| compound | case | theory | remark | adsorption energy for molecular (undissociated) adsorption, negative if favorable [eV] |
|---|---|---|---|---|
| amorphous Si3N4 with 4.3 NH2 and 4.3 NH per nm² | RuO4 adsorbed on a full inhibitor layer of HCOOH (bound by HCOOH + NH2* → CHO2* + NH3; 4.3 per nm²), 1.16 nm² cell | rev-vdW-DF2//r2SCAN+rVV10 | not checked against measurements; one patch of a glass that a learned potential made; the slab has a lower form | -0.44 |
| non-crystalline SiO₂ with 4.1 surface OH groups per square nanometer | (cyclopentadienyl)tris(dimethylamido)hafnium adsorbed on a full inhibitor layer of trimethoxy(propyl)silane (bound by Si(nPr)(OMe)3 + H* → SiC5H13O2* + CH4O; 2.8 per nm²), simulation cell cross-section 1.45 nm² | r2SCAN+rVV10 | not checked against measurements; one patch of a glass that a learned potential made; the slab has a lower form | -0.69 |
| TiN(100) (clean surface) | H2O adsorbed on a full inhibitor layer of acetylacetone (enol) (bound by Hacac → C5H7O2* + ½ H2; 3.4 per nm²), simulation cell cross-section 1.78 nm² | rev-vdW-DF2//r2SCAN+rVV10 | r2SCAN+rVV10 missed its lab check on layers' densities and losses | -1.00 |
| non-crystalline Al₂O₃ with 7.2 surface OH groups per square nanometer | bis(ethylbenzene)molybdenum adsorbed on a full inhibitor layer of ethanol (bound by EtOH + OH* → C2H5O* + H2O; 5.4 per nm²), simulation cell cross-section 1.11 nm² | r2SCAN+rVV10 | not checked against measurements; crowded by its periodic images; one patch of a glass that a learned potential made; the slab has a lower form | -0.72 |
| amorphous WO₃ with 4.1 OH/nm² (model of the native oxide on W) | acetylacetone (enol) adsorbed, simulation cell cross-section 1.46 nm² | HSE06-D3(BJ)//r2SCAN+rVV10 | not checked against measurements; one patch of a glass that a learned potential made | -1.07 |
| bare Cu(111) | bis(ethylcyclopentadienyl)ruthenium adsorbed on a full inhibitor layer of butanethiol (bound by BuSH → C4H9S* + ½ H2; 6.1 per nm²), 1.48 nm² cell | optB88-vdW//r2SCAN+rVV10 | not checked against measurements | -0.65 |
| non-crystalline TiO₂ with 4.1 surface OH groups per square nanometer | trimethoxy(propyl)silane adsorbed, simulation cell cross-section 1.46 nm² | optB88-vdW//r2SCAN+rVV10 | not checked against measurements; one patch of a glass that a learned potential made | -1.49 |
| bare W(110) surface | Mo(C6H6)2 adsorbed on a full inhibitor layer of aniline (bound by aniline → C6H6N* + ½ H2; 2.0 per nm²), less one molecule per cell,, simulation cell cross-section 1.48 nm² | optB88-vdW//r2SCAN+rVV10 | not checked against measurements; a structure isn't fully relaxed | -3.24 |
| non-crystalline Ta₂O₅ with 4.7 surface OH groups per square nanometer | tricarbonyl(trimethylenemethane)ruthenium adsorbed on a full inhibitor layer of butanethiol (bound by BuSH + OH* → C4H9S* + H2O; 3.1 per nm²), simulation cell cross-section 1.27 nm² | rev-vdW-DF2//r2SCAN+rVV10 | not checked against measurements; one patch of a glass that a learned potential made; the slab has a lower form | -0.55 |
| hydroxylated monoclinic HfO2(-111), with 2.3 terminal OH and 2.3 bridging OH per nm² | HfCl4 adsorbed, 1.31 nm² cell | optB88-vdW//r2SCAN+rVV10 | not checked against measurements | -2.67 |
| bare Mo(110) surface | bis(cyclopentadienyl)dihydridomolybdenum adsorbed on a full inhibitor layer of acetylacetone (enol) (bound by Hacac → C5H7O2* + ½ H2; 3.3 per nm²), simulation cell cross-section 1.54 nm² | optB88-vdW//r2SCAN+rVV10 | not checked against measurements | -0.73 |
| AlN(0001) with θ(NH₂) = 0.75 and θ(NH₃) = 0.25 per top-layer Al atom | tricarbonyl(trimethylenemethane)ruthenium adsorbed, simulation cell cross-section 1.00 nm² | r2SCAN+rVV10 | not checked against measurements; the polar slab has an unscreened field | -0.53 |
| bare Co(0001) | tetrakis(dimethylamido)hafnium adsorbed on a full inhibitor layer of (dimethylamino)trimethylsilane (bound by SiMe3(NMe2) → SiC5H14N* + ½ H2; 2.0 per nm²), 1.47 nm² cell | optB88-vdW//r2SCAN+rVV10 | not checked against measurements | -1.10 |
| Co native oxide surface model: wurtzite CoO(0001), 5.7 OH/nm², all bridging | bis(ethylcyclopentadienyl)ruthenium adsorbed on a full inhibitor layer of acetylacetone (enol) (bound by Hacac + OH* → C5H7O2* + H2O; 2.8 per nm²), simulation cell cross-section 1.40 nm² | r2SCAN+rVV10 | not checked against measurements | -0.81 |
| bare Ru(0001) surface | (1-ethyl-1,4-cyclohexadiene)(ethylbenzene)ruthenium adsorbed on a full inhibitor layer of butanethiol (bound by BuSH → C4H9S* + ½ H2; 5.7 per nm²), simulation cell cross-section 1.57 nm² | optB88-vdW//r2SCAN+rVV10 | not checked against measurements | -0.76 |
| hydroxylated (1̄11) surface of monoclinic ZrO₂, with 4.5 bridging OH groups per nm² | HfCl4 adsorbed on a full inhibitor layer of trimethoxy(propyl)silane (bound by Si(nPr)(OMe)3 + H* → SiC5H13O2* + CH4O; 2.3 per nm²), simulation cell cross-section 1.33 nm² | ωB97M-V//r2SCAN+rVV10 | not checked against measurements; includes a rearrangement of the surface | -0.45 |
| Cu₂O(100) with bridging OH at an areal density of 5.6/nm², standing in for copper's native oxide | dichlorobis(cyclopentadienyl)hafnium adsorbed, simulation cell cross-section 1.43 nm² | optB88-vdW//r2SCAN+rVV10 | not checked against measurements | -1.19 |
| bare C54-TiSi₂(001) slab | bis(tert-butylimido)bis(dimethylamido)molybdenum adsorbed, simulation cell cross-section 1.57 nm² | r2SCAN+rVV10 | not checked against measurements; includes a rearrangement of the surface; the adsorbed molecule has a nearly broken bond; the slab has a lower form | -3.76 |